Calculated properties

## zinc-blende GaAs, Pd_Ga, charge -1, spin 1, about C3v symmetry, nucleus: As with 3 Ga at 2.42 to 2.45 Å and 1 Pd at 2.44 Å, 2.44 Å from the atom with the most spin, mean of 3 alike
DD-PBE0 on HSE06 geometries results
remark: the ground state is unsure; sensitive to the k-mesh; the isotropic part lacks core polarization
⁷⁵As isotropic hyperfine coupling constant a_iso: 123 MHz
⁷⁵As anisotropic hyperfine constant b (A∥ = a + 2b): 31.3 MHz

## monoclinic ZrO2 in P21/c, F on O's site next to Ga on Zr's site, charge 0, on the O site with 3 Zr at 2.05 to 2.16 Å, atom: Ga with 5 O at 1.91 to 2.06 Å and 1 F at 2.32 Å, part of the defect
PBEsol ΔSCF on r2SCAN geometries results
remark: such values missed their lab check, which had only other elements
Ga 2p core-level shift with respect to Ga_Zr in the -1 charge state: 0.37 eV

## interstitial H near the interface of orthorhombic HfO2(100) on amorphous SiO2, 4.0 Å into the orthorhombic HfO2 from interface 2, bonded to 1 O at charge +1, bonded to 3 Hf at charge -2
HISS results
remark: one site in one model; a metastable level in HSE06; the H stays a proton, with its electrons on the stack's own atoms; the same calculation in HSE06 missed its lab check
defect charge transition energy (+1/0) above the valence band edge of orthorhombic HfO2: 5.95 eV
defect charge transition energy (0/-1) above the valence band edge of orthorhombic HfO2: 2.92 eV

## bare (100)-oriented MgO surface, ordered monolayer of the phosphonic acid C10H6F17O3P (R-PO(OH)2 → RPO3H* + H*, R = 1H,1H,2H,2H-perfluorodecyl, H* on a surface anion)
BEEF-vdW on rev-vdW-DF2 geometries results
remark: not checked against measurements; a small difference, which magnifies errors; at one density or more, protons moved, so the layer isn't quite the equation's product; at one density or more, the molecules pull a cation off the surface, and may etch it
ΔE per added molecule (3.25 → 3.79 molecules/nm², ΔE < 0 favorable): -4.5 eV

## amorphous Si3N4 at surface coverages of 4.3 nm⁻² for NH2 and 4.3 nm⁻² for NH, band of the symmetric N-H stretch of NH2 bonded to Si (the higher in wavenumber of 2 such; one mode per cell) at the reacting site after the step N-H* + SiMe3(NMe2) → N-SiMe3* + HNMe2, cell area 1.2 nm²
rev-vdW-DF2 results
remark: not checked against measurements; one small patch, and a learned potential made the glass; the product may have lower forms
IR intensity per cell from the dynamic dipole normal to the surface: 1.4 km/mol

## OH-terminated Si(111) (one OH per top-layer Si), etch step (*Si)3Si(OH) + HF(g) + H2O(g) → (*Si)2SiF(OH) + *SiH + H2O(g) (HF breaking the Si-Si back bond, with H2O as the proton's relay), 1.15 nm² surface cell
r2SCAN+rVV10 results
remark: its k-points omit Γ, so the gap may be too wide
highest occupied level of the slab relative to the vacuum level before reaction: -4.56 eV
slab LUMO energy vs. vacuum before the reaction step: -3.26 eV
slab HOMO energy vs. vacuum after reaction, with any gas-phase product removed: -4.89 eV
bottom of the slab's unoccupied states relative to vacuum at the end of the step, with any evolved gas removed: -3.58 eV

## bare Ru(10-10), etch step O2(g) → 2 O (each on 2 Ru) (O2 breaking its O-O bond), 0.92 nm² cell
r2SCAN+rVV10 results
remark: not checked against measurements; r2SCAN+rVV10's magnetism here may be an artefact
ΔE_ads before reaction (negative if bound): -2.61 eV
reaction energy from the separated reactants to the product: -5.57 eV

## InGaZnO4 quenched into the amorphous state at 3 K ps⁻¹, Ga atom (with a share of the trapped electrons; neighbours O at 1.91, 1.93 and 1.97 Å; nearest metal Zn at 2.42 Å; 3.77 Å from the defect) at interstitial H (charge -1; as a hydroxyl; nearest metals Zn at 2.5 Å, In at 2.6 Å, In at 2.7 Å, In at 2.7 Å and In at 2.7 Å)
LAK ΔSCF on r2SCAN geometries results
remark: not checked against measurements; a learned potential made the glass; metals trap two of the electrons, and in HSE06 such forms are almost never as stable as charge +1; includes a lasting rearrangement of the glass; without the cell's charged background, about 0.2 eV higher per unit of positive charge
ΔBE(Ga 2p) relative to the Ga mean in the defect-free film: -0.62 eV

## HfO2 in Pca21, W on Hf's site, charge -3, spin 1/2, about C1 symmetry, nucleus: W with 5 O at 2.03 to 2.32 Å and 1 Hf at 2.92 Å, part of the defect and with the most spin
PBEsol on HSE06 geometries results
remark: the electron may be partly the host's own
atomic spin population (Voronoi partitioning): 0.744 electrons

## amorphous gallium-zinc oxide (1:1 Ga:Zn), O atom (neighbours Ga at 1.85 Å (which has 4 O), Ga at 1.85 Å (4 O), Zn at 2.21 Å (4 O), Zn at 2.36 Å (5 O)), quenched sample no. 4, free of defects
HSE06 ΔSCF on r2SCAN geometries results
remark: not checked against measurements; a learned potential made the glass
ΔBE(O 1s) relative to the O mean in the defect-free film: 0.12 eV

## 4H-SiC(11-20) + 0.9 HCl/nm² (adsorbed on the bare surface), 1.07 nm² surface cell
r2SCAN+rVV10 results
remark: from a provisional projection
mean ICOHP in the starting surface of the silicon–carbon back bonds that remain intact, surface Si subsequently bonded to 1 added Cl: -8.46 eV
bond-averaged ICOHP for intact back bonds from surface Si with 1 added Cl to neighboring C, after modification: -7.23 eV

## the reaction Me-amd* → CH3NC(CH3)NCH2* + H* on Cu(111), Me-amd: N,N'-dimethylacetamidinate
r2SCAN+rVV10//rev-vdW-DF2 results
remark: the same calculation in rev-vdW-DF2 missed its lab check
intrinsic activation energy of the surface step, from the adsorbed reactant: 1.18 eV

## diamond (C), Mg_C-Sn_C pair, charge +1, spin 1/2, about Cs symmetry, nucleus: C with 3 C at 1.49 to 1.61 Å, 1 Mg at 1.87 Å and 1 Sn at 2.31 Å, 3.11 Å from the atom with the most spin, mean of 2 alike
r2SCAN on HSE06 geometries results
atomic spin population (Voronoi partitioning): 0.127 electrons

## In-Ga-Zn oxide (amorphous, 1:1:2 metal atomic ratio), Zn atom (neighbours O at 1.91, 2.01 and 2.06 Å; H at 1.63 Å; nearest metal Zn at 2.78 Å; 1.63 Å from the defect) at an O vacancy holding one H (charge 0; as H on metal; the missing O was bonded to 1 In and 2 Zn; nearest metals Zn at 1.7 Å, Zn at 2.0 Å, In at 2.3 Å, Zn at 3.0 Å and Zn at 3.1 Å)
LAK on r2SCAN geometries results
remark: a learned potential made the glass; this form is never the stable one in HSE06
s-projected atomic spin population (PAW sphere): 0.004 electrons
p spin population ρp inside the atom's PAW sphere: 0.005 electrons
d component of the site-projected spin magnetisation (PAW sphere): 0.000 electrons

## SiO2/Si(110) interface, Si atom (bonded to 2 O at 1.62 Å and 2 Si at 2.32 to 2.35 Å; bonded to the added O; 1.0 Å into the Si from the interface) at interstitial O (charge 0; 0.3 Å into the Si from the interface) in a stack
HSE06 hybrid DFT results
remark: one small model of the interface
IAO atomic charge of silicon in the electronic ground state: 1.03 e

## diffusion of the pair of substitutional Cu and a vacancy on Al sites in bulk L12 Al3Sc
RPBE results
remark: not checked against measurements
diffusion barrier: 1.01 eV

## surface-bound NiI2 on aluminum-terminated Ni2Al3(10-11)
rev-vdW-DF2 results
remark: this method missed its lab check
binding energy to the surface (negative if bound): -5.60 eV
formation energy (reference species: Ni(s), HI(g), H2(g)): -4.71 eV

## pristine Rh(111), surface Rh atom (bonded to H and 9 Rh; level with the adsorbate-free surface's top heavy atom; one of 2 alike) beside reacted SiH2 (split into SiH (on Rh) and H (on Rh)), at a coverage of 1.01/nm²
r2SCAN ΔSCF on r2SCAN+rVV10 geometries results
remark: its lab check passed, but had no case like this; other products may be lower
Rh 3d5/2 core-level binding energy relative to EF (calibrated against one experimental peak): 306.81 eV
Rh 3d5/2 BE shift from the substrate signal: -0.41 eV
initial-state Rh 3d5/2 chemical shift referenced to the substrate signal: -0.46 eV
Rh 3d5/2 final-state shift vs. the substrate line: 0.05 eV

## otherwise pristine GaP(110) surface, reaction AsH2* + H* → AsH* + H2(g) (elimination from an adsorbed fragment; the group's H leaves with the other site's H) at two bonded surface atoms (Ga-AsH2 and P-H), 1.25 nm² supercell
HSE06-D3(BJ)//r2SCAN+rVV10 results
remark: its k-points omit Γ, so the gap may be too wide
position of the reacted slab's lowest empty electronic state relative to E_vac after release of any product gas: -3.69 eV

## amorphous gallium-zinc oxide (2:1 Ga:Zn), O atom (bonded to 2 Ga and 1 Zn; 2.76 Å from the defect) (the lower in coupling of 2 such) at an O vacancy with one H 3.6 Å away (charge -1; as H on metal; the missing O was bonded to 2 Ga and 1 Zn; the metals nearest to the vacant site are Ga at 1.5 Å, Ga at 1.6 Å, Zn at 2.1 Å, Ga at 3.2 Å and Ga at 3.2 Å)
LAK on r2SCAN geometries results
remark: such values missed their lab check; a learned potential made the glass; metals trap two of the electrons; includes a lasting rearrangement of the glass
¹⁷O C_Q: 4.75 MHz

## pre-reaction complex of the gas-phase protolysis IrF6 + H2O2 → Ir(OOH)F5 + HF, spin multiplicity 4
ωB97X-D3(BJ) results
entropy difference ΔS vs. free reactants (298 K, 1 bar): -141.6 J/(mol K)
additional inter-reactant F–H bond distance: 1.29 Å
Mayer bond order for the additional inter-reactant F-H bond: 0.30
Σq_Hirshfeld (atoms of reactant 1): -0.36 e
net unpaired spin population on the atoms from the first reactant: 2.00

## In-Ga-Zn oxide (amorphous, 3:1:1 metal atomic ratio), Zn atom (bonded to 4 O; 2.90 Å from the defect) at an O vacancy (charge +2; the missing O was bonded to 3 In and 1 Zn; nearest metals In at 2.2 Å, In at 2.4 Å, Zn at 2.7 Å, In at 2.7 Å and Zn at 2.9 Å)
LAK on r2SCAN geometries results
remark: such values missed their lab check; a learned potential made the glass
⁶⁷Zn quadrupolar coupling constant C_Q: 20.8 MHz

## an N dangling bond (backed by two Si) with S in place of the N near the interface of SiO2 on Si3N4, 4.4 Å into the amorphous Si3N4 from interface 1
r2SCAN meta-GGA results
remark: one site in one model; shallow levels aren't counted
lowest-formation-energy charge state across the whole amorphous Si3N4 band gap: 0.00 e

## the reaction SiH2Cl2* → SiH2Cl* + Cl* on Si-terminated NbSi2(10-12) precovered with 7.8 CH3 per nm², 1.53 nm² cell
rev-vdW-DF2 results
remark: this method missed its lab check on clean surfaces' barriers; the surface itself rearranges; it may split as it lands; the layer rearranges into a higher form than its reference, and a lower one may exist; may include a further rebuilding of the surface
intrinsic activation energy of the surface step, from the adsorbed reactant: 0.91 eV